DFT results

When tetragonal Ni₆Zn₂CN (No. 123) is calculated with r2SCAN, the shear modulus is 68.7 GPa, the Young's modulus is 186 GPa, the Poisson's coefficient ν is 0.36, the crystallographic density Dx is 8.15 g/cm3, the bulk modulus (K) is 215 GPa and the elastic anisotropy (universal index) is 1.4.

We ran r2SCAN on tetragonal FeRh₄Cu (No. 123) and found that its shear modulus is 104 GPa, its Young's modulus is 272 GPa, its Poisson's coefficient ν is 0.30, its crystallographic density Dx is 11.1 g/cm3, its bulk modulus (K) is 230 GPa and its elastic anisotropy (universal index) is 0.67.

We ran r2SCAN on Sc3Zr2Zn (P4/mmm) and found that its shear modulus is 40.4 GPa, its Young's modulus is 102 GPa, its Poisson's coefficient ν is 0.26, its crystallographic density Dx is 4.81 g/cm3, its bulk modulus (K) is 71.7 GPa and its elastic anisotropy (universal index) is 0.45.

We ran r2SCAN on tetragonal Y₂AgZn₃Al₄ (No. 115) and found that its shear modulus is 45.8 GPa, its Young's modulus is 117 GPa, its Poisson's coefficient ν is 0.28, its crystallographic density Dx is 5.26 g/cm3, its bulk modulus (K) is 86.3 GPa and its elastic anisotropy (universal index) is 0.44.

When monoclinic C₁₂H₈F₂N₂ (No. 14) is calculated with r²SCAN+rVV10, the shear modulus is 4.9 GPa, the Young's modulus is 13.0 GPa, the Poisson's coefficient ν is 0.34, the crystallographic density Dx is 1.58 g/cm3, the bulk modulus (K) is 12.6 GPa and the elastic anisotropy (universal index) is 5.9.

When orthorhombic Ca₂Ni₃Ge₂ (No. 51) is calculated with r2SCAN, the shear modulus is 42.8 GPa, the Young's modulus is 110 GPa, the Poisson's coefficient ν is 0.28, the crystallographic density Dx is 5.35 g/cm3, the bulk modulus (K) is 82.9 GPa and the elastic anisotropy (universal index) is 0.86.

When tetragonal ScTi₄Zn₅ (No. 123) is calculated with r2SCAN, the shear modulus is 50.0 GPa, the Young's modulus is 130 GPa, the Poisson's coefficient ν is 0.30, the crystallographic density Dx is 5.86 g/cm3, the bulk modulus (K) is 108 GPa and the elastic anisotropy (universal index) is 5.3.

When monoclinic CsAu(NH₃) (No. 15) is calculated with r2SCAN, the shear modulus is 5.9 GPa, the Young's modulus is 15.7 GPa, the Poisson's coefficient ν is 0.32, the crystallographic density Dx is 5.33 g/cm3, the bulk modulus (K) is 14.4 GPa and the elastic anisotropy (universal index) is 0.79.

We ran r2SCAN on orthorhombic Ti₃GeO (No. 63) and found that its shear modulus is 86.3 GPa, its Young's modulus is 222 GPa, its Poisson's coefficient ν is 0.29, its crystallographic density Dx is 5.79 g/cm3, its bulk modulus (K) is 174 GPa and its elastic anisotropy (universal index) is 1.2.

When rhombohedral Nb₂Ru₃Ge₂ (No. 160) is calculated with r2SCAN, the shear modulus is 94.5 GPa, the Young's modulus is 249 GPa, the Poisson's coefficient ν is 0.31, the crystallographic density Dx is 9.49 g/cm3, the bulk modulus (K) is 224 GPa and the elastic anisotropy (universal index) is 0.06.

We ran r2SCAN on orthorhombic Pt₂InGe (No. 59) and found that its shear modulus is 35.2 GPa, its Young's modulus is 98.0 GPa, its Poisson's coefficient ν is 0.39, its crystallographic density Dx is 12.9 g/cm3, its bulk modulus (K) is 146 GPa and its elastic anisotropy (universal index) is 7.6.

When rhombohedral Y₄TeS₂ (No. 166) is calculated with r²SCAN+rVV10, the shear modulus is 41.1 GPa, the Young's modulus is 104 GPa, the Poisson's coefficient ν is 0.27, the crystallographic density Dx is 5.11 g/cm3, the bulk modulus (K) is 73.5 GPa and the elastic anisotropy (universal index) is 1.0.